With r2SCAN, we obtain for a neutral Cl vacancy (site 1 of 5) in La2Cl5At [Pm] (32-atom cell) a net spin moment of the cell of 1 μB and a largest spin moment on one atom of 0.171 μB.
Calculations on a neutral zinc vacancy in orthorhombic Mg3Cd3Zn2O8 [Amm2, no. 38] (simulation box of 32 atoms) with r2SCAN yield a net spin moment of the cell of 1.9 μB and a largest spin moment on one atom of 0.205 μB.
With PBEsol, we obtain for an yttrium substitutional on strontium in tetragonal SrTiO3 [I4/mcm, no. 140] (on 1 of 8 sublattice sites) (remark: doubtful) a net spin moment of the cell of 0.309 μB and a largest spin moment on one atom of 0.030 μB.
Calculations on Sb substituting for Co in CoB2O4 [C2/c] (25% Sb) with r²SCAN+rVV10 (remark: not the ground state) yield a net spin moment of the cell of 8 μB and a largest spin moment on one atom of 2.509 μB.
With TASK, we obtain for a gallium substitutional on silicon in rhombohedral MgLa2SiO6 [R-3, no. 148] (on 1 of 4 sublattice sites) a net spin moment of the cell of 1.002 μB and a largest spin moment on one atom of 0.049 μB.
With r2SCAN, we obtain for a scandium substitutional on barium (20-fold site) in orthorhombic Ba2SiO4 [Pnma, no. 62] (on 1 of 8 sublattice sites) a net spin moment of the cell of 0.999 μB.
With PBEsol, we obtain for a cobalt substitutional on zinc in hexagonal ZnTiO3 (on 1 of 8 sublattice sites) a net spin moment of the cell of 3 μB and a largest spin moment on one atom of 2.503 μB.
With LDA, we obtain for a neutral Fe vacancy in RbFeSe2 [C2/c] (32-atom cell) a net spin moment of the cell of 2.002 μB and a largest spin moment on one atom of 3.198 μB.
Calculations on a tin substitutional on vanadium in monoclinic CaV2O6 [C2/c, no. 15] (on 1 of 8 sublattice sites) with r²SCAN+rVV10 yield a net spin moment of the cell of 1 μB and a largest spin moment on one atom of 0.817 μB.
With PBEsol+D3(BJ), we obtain for Ga substituting for Ge in GeS2 [I-42d] (1 in 16) (remark: doubtful: the moment doesn't fit the electron count, so bands are partly filled on this k-mesh) a net spin moment of the cell of 0.839 μB and a largest spin moment on one atom of 0.097 μB.
Calculations on neutral antisite sodium on the yttrium sublattice (site 2 of 2) in monoclinic NaYO2 [C2/c, no. 15] (simulation box of 32 atoms) with LDA yield a net spin moment of the cell of 2 μB and a largest spin moment on one atom of 0.276 μB.
With rVV10, we obtain for a vanadium substitutional on gallium (site 2 of 2) in γ-GaSe (25% V substitution) (remark: doubtful: the moment doesn't fit the electron count, so bands are partly filled on this k-mesh) a net spin moment of the cell of 2.237 μB and a largest spin moment on one atom of 2.077 μB.
With r2SCAN, we obtain for a zinc substitutional on lithium (6-fold site) in rhombohedral Li2MgCoF6 [R3, no. 146] (on 1 of 8 sublattice sites) a net spin moment of the cell of 11 μB and a largest spin moment on one atom of 2.592 μB.
With MS-B86bl, we obtain for a molybdenum substitutional on manganese in tetragonal ScMnPt2 [P4/mmm, no. 123] (on 1 of 8 sublattice sites) (remark: doubtful) a net spin moment of the cell of 29.87 μB.
With r2SCAN, we obtain for a gallium substitutional on zinc in cubic Ra2ZnTeO6 [Fm-3m, no. 225] (on 1 of 4 sublattice sites) (remark: doubtful) a net spin moment of the cell of 0.406 μB and a largest spin moment on one atom of 0.048 μB.
With AM05, we obtain for neutral interstitial strontium in rhombohedral Sr3MoO6 [R-3, no. 148] (simulation box of 40 atoms) a net spin moment of the cell of 2 μB and a largest spin moment on one atom of 0.630 μB.
With PBEsol, we obtain for a neutral beryllium vacancy (site 2 of 2) in monoclinic BeZnSe2 [Cm, no. 8] (simulation box of 32 atoms) (remark: doubtful) a net spin moment of the cell of 0.218 μB and a largest spin moment on one atom of 0.030 μB.
Calculations on a neutral platinum vacancy in orthorhombic Fr2PtTe2 [Immm, no. 71] (simulation box of 35 atoms) with r2SCAN yield a net spin moment of the cell of 2 μB and a largest spin moment on one atom of 0.240 μB.
Calculations on a ruthenium substitutional on yttrium in B1 YN (6.25% Ru substitution) with r2SCAN yield a net spin moment of the cell of 1 μB and a largest spin moment on one atom of 0.620 μB.
Calculations on a scandium substitutional on vanadium (6-fold site) in monoclinic HfNbV2O8 [Cm, no. 8] (on 1 of 6 sublattice sites) with HSE03 yield a net spin moment of the cell of 7 μB and a largest spin moment on one atom of 1.403 μB.
With MS-B86bl, we obtain for a niobium substitutional on copper in chalcopyrite CuAlTe2 (on 1 of 8 sublattice sites) a net spin moment of the cell of 3.994 μB and a largest spin moment on one atom of 2.081 μB.
Calculations on a mercury substitutional on aluminum in orthorhombic Al2BiSbO8 [Cmmm, no. 65] (on 1 of 4 sublattice sites) with r²SCANh (remark: doubtful) yield a net spin moment of the cell of 0.001 μB and a largest spin moment on one atom of 0.000 μB.
Calculations on a bismuth substitutional on ruthenium in hexagonal Ba3CaRu2O9 [P63/mmc, no. 194] (on 1 of 4 sublattice sites) with r²SCAN+rVV10 (remark: not the ground state) yield a net spin moment of the cell of 7 μB and a largest spin moment on one atom of 1.641 μB.
With PBEsol, we obtain for a silicon substitutional on thallium in cubic Cs2NaTlF6 [Fm-3m, no. 225] (on 1 of 4 sublattice sites) (remark: doubtful: the k-mesh, or the interpolation on it, may be too coarse) a net spin moment of the cell of 0.395 μB and a largest spin moment on one atom of 0.031 μB.